Calculated properties

crystal, space group, theory, result
La₂Pt₃Si, "Pmm2, #25", r2SCAN, plasma frequency 3.44 eV; square root of the mean-square Fermi velocity 4.33 ×10⁵ m/s; ρ·λ 18.9 ×10⁻¹⁶ Ω m²; smallest principal plasma frequency 3.11 eV; largest principal plasma frequency 3.86 eV; ρ × λ (best axis) 15.8 ×10⁻¹⁶ Ω m²
RbTlPbF₆, "P312, #149", r2SCAN, hull distance 69 meV/atom; E_coh 3.61 eV atom⁻¹; crystal density 5.32 g/cm^3; E_form (SOC) -2.338 eV atom⁻¹